Relaxed structures from a DFT study of the reaction Ru(CO)4* → Ru(CO)3* + CO* on Ru/Si-terminated CsCl-type RuSi(110) precovered with 4.1 I per nm²

They can include metastable forms and reference structures, such as a clean host or a free molecule. Learned potentials proposed many of the starting structures, and made any amorphous part.

A slab (I4Ru32Si32), relaxed in rev-vdW-DF2 with the first 32 atoms held:
68
Lattice="10.1525 0 0 -3.3842 9.5719 0 0 0 25" pbc="T T F"
Ru 0.846 1.196 6
Si 3.384 1.196 6
Ru 5.922 1.196 6
Si 8.46 1.196 6
Si 0 3.59 6
Ru 2.538 3.59 6
Si 5.076 3.59 6
Ru 7.614 3.59 6
Ru -0.846 5.982 6
Si 1.692 5.982 6
Ru 4.23 5.982 6
Si 6.768 5.982 6
Si -1.692 8.375 6
Ru 0.846 8.375 6
Si 3.384 8.375 6
Ru 5.922 8.375 6
Si 0 0 8.072
Ru 2.538 0 8.072
Si 5.076 0 8.072
Ru 7.614 0 8.072
Ru -0.846 2.393 8.072
Si 1.692 2.393 8.072
Ru 4.23 2.393 8.072
Si 6.768 2.393 8.072
Si -1.692 4.786 8.072
Ru 0.846 4.786 8.072
Si 3.384 4.786 8.072
Ru 5.922 4.786 8.072
Ru -2.538 7.179 8.072
Si 0 7.179 8.072
Ru 2.538 7.179 8.072
Si 5.076 7.179 8.072
Ru 0.85 1.195 10.114
Ru 5.926 1.195 10.114
Ru 2.541 3.587 10.114
Ru 7.617 3.587 10.114
Ru -0.842 5.981 10.114
Ru 4.234 5.981 10.114
Ru 0.849 8.373 10.113
Ru 5.925 8.373 10.113
Si 3.389 1.194 10.2
Si 8.465 1.194 10.2
Si 0 3.59 10.175
Si 5.077 3.59 10.175
Si 1.696 5.979 10.2
Si 6.773 5.98 10.2
Si -1.692 8.376 10.175
Si 3.384 8.375 10.175
Si 5.016 0.043 12.184
Si 10.092 0.043 12.184
Si 1.757 2.346 12.217
Si 6.833 2.346 12.217
Ru -0.824 2.453 12.18
Ru 4.253 2.453 12.18
Ru 0.797 4.745 12.18
Ru 5.874 4.746 12.179
Si 3.323 4.829 12.184
Si 8.399 4.829 12.184
Si 0.066 7.133 12.217
Si 5.142 7.133 12.217
Ru -2.516 7.239 12.179
Ru 2.56 7.238 12.179
Ru -0.894 9.532 12.18
Ru 4.181 9.531 12.18
I 0.269 3.399 14.628
I 5.346 3.4 14.629
I -1.422 8.184 14.629
I 3.652 8.186 14.629
